Calculated properties

We ran ωB97X-D3(BJ) on the gas-phase conversion of CrO₂Cl₂ to CrO₂(OOH)Cl via protonolysis by H₂O₂ with release of HCl and found that its internuclear separation of the reacting Cr–Cl bond in the first reactant is 2.11 Å, its Mayer bond order of the reacting Cr-Cl bond in the first reactant is 1.05, its Hirshfeld charge of Cr in the first reactant is 0.70 e, its d(H–O) of the reacting bond in the second reactant is 0.97 Å and its Mayer bond order of the reacting H-O bond in the second reactant is 0.98.